DFT results

## Nb4B2SnS in P-6m2, neutral B-on-S antisite, 32-atom cell, from the pure elements
r2SCAN results
formation enthalpy: 2.36 eV

## MgCd3Hg4Te8 (magnesium cadmium mercury telluride) in Pm, #6
HSE06 results
computed widest DOS gap near the Fermi level EF: 0.832 eV
computed electronic gap between occupied and empty levels: 0.832 eV

## MoW2O8 in Amm2
SOGGA11 results
N(E) within ~0.4 eV of EF: 0.285 states/eV per atom

## V3SiC in Pnma, (001) surface, 5.6 Å film
HSE06 results
N(E) within ~0.2 eV of EF: 0.632 states/eV per atom

## TeO2 in P2_12_12_1, #19
RS-DDH results
computed widest DOS gap near the Fermi level EF: 4.642 eV
computed electronic gap between occupied and empty levels: 4.642 eV
lab value: TeO2 (amorphous): optical gap 3.44 eV

## BaCeN2 (barium cerium nitride) in P6_3/mmc, #194, (11-20) surface plane, 5.5 Å film
HISS results
computed bandgap energy: 1.16 eV

## V2MnBr6 (vanadium manganese bromide) in C2/m, #12, v_Br⁰ defect (next to 3 V), 27-atom cell, from the pure elements
r2SCAN+rVV10 results
remark: not the ground state
formation enthalpy: 4.18 eV

## Zr3Ta2Ge3 (zirconium tantalum germanide) in P6_3/mcm, #193, Y_Zr defect, 1 in 12
r2SCAN results
N(E) within ~0.4 eV of EF: 0.501 states/eV per atom

## TiWRu3Co3 in P4mm, Zr substituting for Ti, 1 in 4
r2SCAN results
N(E) within ~0.4 eV of EF: 1.048 states/eV per atom

## FeCo4Ni3 intermetallic in R3m, #160, (11-20) surface plane, 3.7 Å film
PBEsol results
surface energy per unit area: 2.80 J/m2

## SrCa4Mg intermetallic, film, in (110) orientation,, about 8 Å thick (on the ordered crystal's own axes)
r2SCAN results
E_vac − EF: 2.85 eV

## Pb3Sn3S4TeSe in Cm, #8
PET-OMAD-S (machine-learned potential) results
shear modulus (VRH average): 25.21 GPa
polycrystalline Young's modulus (Hill): 65.03 GPa
Γ-point frequency of the computational cell's topmost phonon branch: 215.0 cm^-1
ΔE_mix vs. P3m1 Pb3Sn3S4Se2 and P3m1 Pb3Sn3S4Te2: 3.979 meV atom⁻¹
Poisson's ratio νH in the Hill approximation: 0.290
longitudinal wave velocity of the polycrystalline aggregate: 3.511 km s⁻¹

## FePt4Zn intermetallic in P4/mmm, #123, (101) surface plane, 10.6 Å film
r2SCAN results
remark: doubtful: it includes the strain energy of another functional's geometry
surface energy per unit area: 1.89 J/m2

## TiCoSi in P-62m, Ta substituting for Ti, 1 in 9
PBEsol results
ΔE_sub: 0.48 eV

## Sc2HfIn in P4/mmm, (110) surface, 6.9 Å film
LDA results
remark: doubtful: it includes the strain energy of another functional's geometry
surface energy per unit area: 1.50 J/m2

## TiSn2TaS8 (titanium tin tantalum sulfide) in P2/m, #10, two-dimensional structure, 2 layers
LDA results
E_vac − EF: 6.05 eV